## strontium and molybdenum co-doped tetragonal-phase HfO2 (P42/nmc), at 6.25% and 6.25% of cation sites, respectively, no applied stress, one SQS realization with cell contents Hf28Sr2Mo2O64
HSE06 on r²SCAN+rVV10 geometries results
remark: not checked against measurements; the tetragonal cell is distorted, and is tetragonal only on average
calculated band gap (counting any defect levels): 3.44 eV

## Mo(acac)3 adsorbed on Mo(110) precovered with 4.6 CH3 per nm², 1.75 nm² cell, acac: acetylacetonate
rev-vdW-DF2 results
remark: this method missed its lab check on clean surfaces
adsorption energy (negative values indicate binding): -3.38 eV
adsorption energy difference from the bare surface (positive if weaker): 3.45 eV

## perovskite SrHfO3 with 1 substitutional Zn_Hf and 1 V_O in 8 formula units, stress-free P1 cell, most stable ordering found, pseudocubic frame with a ≤ b ≤ c
DFT (PBEsol) results
remark: the same calculation in PBEsol on the r2SCAN+rVV10 structure missed its lab check
electronic dielectric constant along a: 4.36
ε_∞ along b: 4.40
optical dielectric constant along the c axis: 4.41

## monoclinic Ga2O3, Br-for-O substitution (Br_O), charge +2, spin 1/2, on the O site with 3 Ga at a mean 1.91 Å, about C1 symmetry, nucleus: Ga with 6 O at 1.92 to 2.16 Å, 2.16 Å from the atom with the most spin
PBEsol on HSE06 geometries results
remark: this charge is never the stable one
⁶⁹Ga quadrupole coupling constant: 19.6 MHz
atomic spin population (Voronoi partitioning): 0.000 electrons

## GaN, Fe-for-Ga substitution complexed with a native N interstitial (Fe_Ga–N_i), charge +1, spin 5/2, about C1 symmetry, nucleus: Fe with 5 N at 1.90 to 2.03 Å, part of the defect and with the most spin
r²SCAN on HSE06 geometries results
remark: a state with opposed spins is lower; not HSE06's ground state
atomic spin population (Voronoi partitioning): 3.493 electrons

## amorphous Ga-Zn oxide (Ga:Zn = 1:1), Zn atom (bonded to 4 O at 1.91 to 2.09 Å), defect-free, quenched sample 3
r²SCAN with semicore states results
remark: such values missed their lab check; a learned potential made the glass; the sign means little, as η is near 1
⁶⁷Zn NMR quadrupolar coupling parameter C_Q: 25.2 MHz

## a-InGaZnO (In:Ga:Zn = 1:3:6), 42 Zn atoms, pristine structure from quench run 7
LAK on r²SCAN geometries results
remark: such values missed their lab check; a learned potential made the glass
site-averaged absolute value of C_Q for ⁶⁷Zn (all Zn sites): 21.4 MHz
mean abs(C_Q) of ⁶⁷Zn (38 sites, Zn–O CN = 4): 20.8 MHz
mean abs(C_Q) of ⁶⁷Zn (3 sites, Zn–O CN = 5): 16.2 MHz

## 4H-SiC in P63mc, No. 186, Be-for-Si substitution complexed with a Cl-for-C substitution (Be_Si–Cl_C), hk configuration, C(h) and Si(k) sites, total magnetic moment 1 μ_B for q = 0 and 0 μ_B for q = -1
DD-r²SCAN results
remark: depends on the cell's size; such values missed their lab check
Franck–Condon shift d_FC in charge state 0, from the geometry of charge state -1: 0.58 eV
Huang-Rhys parameter for charge state 0, from the relaxed geometry of charge state -1: 9.0
effective vibrational energy ħΩ of the charge 0 state along the 0/-1 configuration coordinate: 60 meV
Franck–Condon shift d_FC in charge state -1, from the geometry of charge state 0: 0.45 eV
Huang-Rhys parameter for charge state -1, from the relaxed geometry of charge state 0: 6.6
effective vibrational energy ħΩ of the charge -1 state along the 0/-1 configuration coordinate: 61 meV

## a-SiO2 functionalized with OH at 4.1 groups/nm², C atom (in C12H33HfN4; bonded to 3 H and C; C-C 1.53 Å; one of 3 alike) of reacted Hf(NEtMe)4 (turned into C12H33HfN4 (with H from the slab, on O)), adsorbed at a surface density of 0.69 × 10¹⁴ per cm²
r²SCAN ΔSCF on r²SCAN+rVV10 geometries results
remark: not checked against measurements; one small patch, and a learned potential made the glass; the surface is metastable, as it has a lower form; other products may be lower
initial-state C 1s CLS vs. C bonded to 3 H and C in gas-phase Hf(NEtMe)4: -0.03 eV

## formation of cyclo[CCHCH(O)CHCH]* and H* from cyclo[CH(O)CHCHCHCH]* on the Ir(100) facet
optB88-vdW//rev-vdW-DF2 results
remark: the same calculation in rev-vdW-DF2 missed its lab check
activation energy from the adsorbed reactant: 0.99 eV

## fluorinated monoclinic HfO2(-111) with 18.3 F per nm², after 2.3 exchanges per nm² of O for 2 F, one impact of a neutral 25 eV Ar atom, incident along the surface normal, on a trajectory passing 1.32 Å from the F atom 1.0 Å above the top and 0.56 Å from the Hf atom 0.5 Å below the top, substrate at 0 K
r²SCAN+rVV10 on r²SCAN geometries results
remark: not checked against measurements; one trajectory, not a mean; too near zero to tell its sign
E(relaxed slab) + E(departed species at rest) − E(initial slab) − E(free projectile): 0.14 eV

## deprotonation of aqueous [Rh(NH3)(H2O)5]³⁺ to give [Rh(NH3)(OH)(H2O)4]²⁺ and H⁺
ωB97M-V/SMD//B3LYP-D4 with no outer waters and a literature proton hydration energy results
remark: this method missed its lab check; the method's mean absolute error on like measurements is 4.1 log units
negative base-10 logarithm of the acid dissociation constant at 25 °C: -4.9
Δ_rG⦵(25 °C): -28.0 kJ/mol